First-principles data

Within GGA-PBE, neutral V_{Zn} in ordered Mg0.5Zn0.5SnO3 (R3, rhombohedral) (40-atom supercell) is found to have a computed largest spacing between adjacent energy levels near the Fermi level of 2.319 eV and a computed energy gap between occupied and unoccupied states of 0.000 eV.
Within GGA-PBE, θ-Al2O3 (C2/m) is found to have a computed largest spacing between adjacent energy levels near the Fermi level of 4.605 eV and a computed energy gap between occupied and unoccupied states of 4.605 eV. In the lab, Al2O3 (C2/m) shows a band gap of 7.4 eV (θ).
Ti_{Ta} (site 3 of 3) in O10 Sb1 Ta3 (Pm, monoclinic) (1 out of 6) was studied in r²SCAN0, where its computed largest spacing between adjacent energy levels near the Fermi level equals 2.350 eV, its total magnetization of the cell equals 1 μB and its maximum local spin moment equals 0.469 μB.
Ga_{Si} (site 2 of 3) in ordered Ge1.5Si1.5N4 (Pm, monoclinic) (1 out of 6) was studied in GGA-PBEsol, where its computed largest spacing between adjacent energy levels near the Fermi level equals 3.060 eV and its computed energy gap between occupied and unoccupied states equals 0.000 eV.
InAlN2 (Cm) was studied in HSE, where its computed largest spacing between adjacent energy levels near the Fermi level equals 1.896 eV and its computed energy gap between occupied and unoccupied states equals 1.896 eV. As measured, Al0.5In0.5N (alloy, wurtzite, P63mc) has an optical gap of 2.56 eV (film, sputtered on sapphire, degenerate n-type 10^20-10^21 cm-3, Burstein-Moss shifted).
Within HSE06@PBE, neutral In_{Ga} in Al1 As3 Ga1 In1 (P3m1, trigonal) (24-atom supercell) is found to have a computed largest spacing between adjacent energy levels near the Fermi level of 0.812 eV and a computed energy gap between occupied and unoccupied states of 0.812 eV.
Neutral V_{Hg} in Hg2 O4 S1 (P2/c, monoclinic) (28-atom supercell) was studied in HSE06@PBE, where its computed largest spacing between adjacent energy levels near the Fermi level equals 2.986 eV and its computed energy gap between occupied and unoccupied states equals 2.986 eV.
Within LDA, a neutral Si vacancy in GeSiN2O (Cm) (30-atom cell) is found to have a computed largest spacing between adjacent energy levels near the Fermi level of 2.312 eV and a computed energy gap between occupied and unoccupied states of 0.174 eV.